DFT results

Rh(100)/Ir(100), coincidence cell 3 by r²SCAN+rVV10 → work of separation 6.70 J m-2, closest atomic contact across the interface 2.70 Å, Φ(film) − Φ(substrate) -0.543 eV
Ti3NbC4 (space group No. 221) by DFT (r2SCAN) → mean atomic volume 10.4 Å³/atom
ScAs(100)/Sb2Se3(100) by r²SCAN+rVV10 → closest atomic contact across the interface 2.71 Å, interface dipole potential step ΔV -0.0483 eV
P6/mmm TaB2(10-11) on P3121 B2O3(01-11) by r²SCAN+rVV10 (remark: this method failed a lab check: work of separation) → work of separation 0.494 J m-2
Sn5O2(PO4)2 (space group No. 2) by hybrid DFT (HSE06) → N_v*K* (electrons, HSE06) 2.1, effective mass m* of electrons along the axis of smallest mass from the HSE06 hybrid functional 0.48 m_e, minimum same-k energy spacing from the lowest conduction band to the next near the conduction band minimum in HSE06 0.46 eV, assured n-type complexity factor calculated with the HSE06 hybrid functional 2.1, assured conduction-band density of states effective mass at the HSE06 level 1.40 m_e, smallest HSE06 direct gap between the first and second conduction bands near the band edge (up to 5 eV) 0.46 eV
BaSiS3 (space group P21/c) by r²SCAN+rVV10 → bulk modulus K 32 GPa
WO3(010) (monoclinic tungsten trioxide type) with a Pd(001) overlayer by r²SCAN+rVV10 → equilibrium interfacial distance d_0 1.61 Å
NbAs(101) on YInO3(11-20) by r²SCAN+rVV10 with HSE06 band edges (remark: this method failed a lab check: a barrier's change between two metals on one substrate) → φ_Bn 0.252 eV, φ_Bp 3.32 eV
ZrIr3(100)/MgO(100) by r²SCAN+rVV10 (remark: this method failed a lab check: work of separation) → work of separation 1.17 J m-2
Hg2GeSe4(001) covered by Sb2AsS2(20-1) by r²SCAN+rVV10 with HSE06 band edges → E_v(film) - E_v(substrate) 0.683 eV, E_c(film) - E_c(substrate) 0.169 eV
V2GaC(0001)/BeS(110) by r²SCAN+rVV10 → closest atomic contact across the interface 2.35 Å, interface dipole potential step ΔV 0.663 eV
In0.5Ga0.5P/In0.75Ga0.25As0.0625P0.9375 on GaAs(001) by HSE06 with spin–orbit coupling → E_c(second layer) - E_c(first layer) -0.256 eV, E_v(first layer) - E_v(second layer) -0.151 eV, calculated bandgap of the first layer 1.94 eV, calculated bandgap of the second layer 1.53 eV
Ru(10-10)/MgMoO4(110) by r²SCAN+rVV10 → closest atomic contact across the interface 2.07 Å, interface dipole potential step ΔV 0.901 eV
NiSi(011) on HgCdO2(100) by r²SCAN+rVV10 with HSE06 band edges (remark: this method failed a lab check: a barrier's change between two metals on one substrate) → φ_Bn 0.154 eV, φ_Bp 1.70 eV
Sb2S3(100)/Cu3TaSe4(110) by r²SCAN+rVV10 → work of separation 0.463 J m-2, closest atomic contact across the interface 2.21 Å, interface dipole potential step ΔV -0.536 eV
Rh(110)/CuBS2(110) by r²SCAN+rVV10 → closest atomic contact across the interface 2.04 Å, interface dipole potential step ΔV -0.361 eV